1. 4H SiC (10-10)/ScAlN2 (100) [wurtzite (11-20)]: r²SCAN+rVV10 with HSE06 band edges valence-band edge of SiC above that of ScAlN2 1.04 eV, conduction-band edge of SiC above that of ScAlN2 -0.0259 eV
2. Pt2Si (101)/Ru (0001) stack, lattice match 2: r²SCAN+rVV10 W_sep 3.50 J m-2, shortest film–substrate distance 2.52 Å, CPD -0.0964 eV
3. Nb5Se4 (110)/Cu (100) stack, lattice match 2: r²SCAN+rVV10 W_sep 1.59 J m-2, shortest film–substrate distance 2.42 Å, CPD -0.857 eV
4. PdCoO2 (01-12)/Ta2C (01-11) stack: r²SCAN+rVV10 W_sep 3.12 J m-2, shortest film–substrate distance 1.97 Å, CPD 0.434 eV
5. CoIr in contact with SiO2: DFT (r2SCAN) (remark: a learned potential made the glass) eWF 4.78 eV, Φ_m of the separated electrode 4.95 eV, work per unit area to separate the interface without relaxation 0.878 J m-2
6. VB (010)/KAuO2 (010) stack: r²SCAN+rVV10 shortest film–substrate distance 1.70 Å, interfacial dipole 2.59 eV
7. monolayer MoS2 on Al(111): r²SCAN+rVV10 with HSE06 band edges (remark: this method failed a lab check: a barrier's change between two contacts, against spectra) electron barrier height 0.359 eV, hole barrier height 1.72 eV
8. Ir (001)/Sc2O3 (110): r²SCAN+rVV10 interface distance d_int 1.61 Å
9. SrWO4 (001)/Cu3VS4 (100): r²SCAN+rVV10 with HSE06 band edges valence-band edge of SrWO4 above that of Cu3VS4 -2.17 eV, conduction-band edge of SrWO4 above that of Cu3VS4 1.77 eV
10. Lu3Pt in contact with HfSiO4: r²SCAN with HSE06 band edges (remark: a learned potential made the glass; doubtful) hole barrier height 4.94 eV
11. P-3m1 SrMg2Sb2(0001) on P-421m BaSe3(100): r²SCAN+rVV10 with HSE06 band edges valence-band edge of SrMg2Sb2 above that of BaSe3 0.915 eV, conduction-band edge of SrMg2Sb2 above that of BaSe3 0.352 eV
12. Au (100)/1L-WS2: r²SCAN+rVV10 energy per unit area to separate the interface into unrelaxed slabs 0.654 J m-2, vertical distance between the monolayer and the surface 2.78 Å, contact work function 5.19 eV, sheet-induced vacuum level shift -0.492 eV
13. LiPb (01-12)/AgAlS2 (101) stack: r²SCAN+rVV10 (remark: this method failed a lab check: work of separation) W_sep 0.923 J m-2
14. Ag (111)/Li3P (10-10) stack, lattice match 4: r²SCAN+rVV10 (remark: this method failed a lab check: work of separation) W_sep 0.799 J m-2
15. Im-3m V(110) on F-43m BN(110): r²SCAN+rVV10 shortest film–substrate distance 2.00 Å, interfacial dipole 0.0813 eV
16. Zr2Se (100)/Ni3Sn4 (20-1) stack: r²SCAN+rVV10 W_sep 1.74 J m-2, shortest film–substrate distance 2.27 Å, CPD -0.480 eV